DFT results

Task: estimate the r2SCAN result for Ge (Fd-3m) with Ga on 3.12% of the Ge sites (1.4×10²¹ cm⁻³) (periodic array of neutral dopants, at the undoped r2SCAN lattice, conduction band edge taken at L) (remark: the same calculation in HSE06 missed its lab check).
Answer: relative spin-orbit correction to the hole conductivity mass (host bands held rigid, equal hole density) 9 %

Q: What does RPBE//rev-vdW-DF2 give for N2* on Co(0001) (remark: the same calculation in rev-vdW-DF2 missed its lab check)?
A: The binding energy to the surface (negative if bound) is -0.12 eV and the formation energy (reference species: NH3(g), H2(g)) is 1.49 eV.

Q: What does r2SCAN give for an O atom (bonded to 3 Ga; 3.48 Å from the defect) at interstitial H (charge -1; as H on metal; nearest metals Ga at 1.5 Å, Ga at 2.9 Å, Ga at 2.9 Å, Ga at 3.0 Å and Ga at 3.3 Å) in amorphous form of Ga2O3 (remark: not checked against measurements; a learned potential made the glass; usually not the lowest form at this charge; without the cell's charged background, about 0.2 eV higher per unit of positive charge; with the core hole its sign may differ)?
A: The initial-state contribution to the O 1s binding energy shift from the average over O atoms in the defect-free film is -0.66 eV and the change in the atom's initial-state O 1s binding energy on introducing the defect is -0.03 eV.

Task: estimate the HSE06 on r²SCAN geometries result for GaN:Zn (P63mc, [Zn] = 2.7×10²¹ cm⁻³, 6.25% of Ga sites) (periodic array of neutral dopants, at the undoped r2SCAN lattice, no spin-orbit coupling) (remark: not checked against measurements; its carriers are neither clearly free nor bound).
Answer: doping-induced conduction band edge shift (aligned at the host cores) 0.094 eV, unfolded weight at the conduction band edge E_c 99 %, Zn character of the CBM 1.5 % and CBM spin splitting (minority − majority) 0.027 eV